First-principles data

formula	symmetry	case	theory	result	experiment
CdNaSb	#62	-	an independent-particle absorption spectrum (r²SCAN+rVV10, shifted to HSE06's gap)	refractive-index anisotropy at 589 nm 0.572; real refractive index (589 nm) 4.24; calculated blueshift of the optical absorption onset from the electronic band gap 0.28 eV	-
Li2GeS3	Cmc21	temperature: 300	r2SCAN meta-GGA	lattice thermal conductivity along the most conductive direction at 300 K (BTE, r2SCAN) 15.16 W/m·K; lattice thermal conductivity along the least conductive direction at 300 K (r2SCAN) 4.07 W/m·K; lattice thermal conductivity anisotropy κ<sub>max</sub>/κ<sub>min</sub> at 300 K (r2SCAN) 3.7; mean κ<sub>lat</sub> at 300 K with no phonon–isotope scattering (r2SCAN phonon BTE) 8.74 W/m·K; mode-averaged phonon linewidth normalized by frequency at 300 K with the r2SCAN meta-GGA 1.5 %; relative coherence contribution to the lattice thermal conductivity at 300 K (BTE, r2SCAN) 2 %	-
CuLi<sub>6</sub>Si<sub>2</sub>	#166	-	r2SCAN meta-GGA	ω<sub>max</sub>(Γ) without LO-TO splitting 415 cm^-1; frequency of the lowest-lying optical mode 101 cm^-1; RMS phonon frequency 280 cm^-1	-
SrS5O16	P1	-	r2SCAN meta-GGA	high-frequency dielectric constant 2.35	-
tetragonal CsO<sub>4</sub>Re	#141	-	r²SCAN+rVV10	E<sub>f</sub> -2.05 eV atom⁻¹	CsO4Re (Pnma): formation enthalpy -1076 kJ/mol (298 K)
B<sub>2</sub>CdO<sub>6</sub>Zr	#148	-	r²SCAN+rVV10	cell volume per atom 10.9 A^3/atom	-
Ba<sub>2</sub>Sr<sub>2</sub>Tl	#139	-	r2SCAN meta-GGA	net magnetization 0.00 μB per atom	-
AlSc<sub>2</sub>Tc	#225	-	r²SCAN+rVV10	E<sub>f</sub> -0.39 eV atom⁻¹	-